[rev-vdW-DF2] Mo(C6H6)2(ads) on O-precovered Mo(110) with an O areal density of 9.1 × 10^14 cm⁻², periodic surface cell of 1.75 square nanometres: net Bader charge on the adsorbate = -0.21 e, work function change on adsorption = -1.40 eV, highest harmonic wavenumber of the adsorbate = 3101 cm-1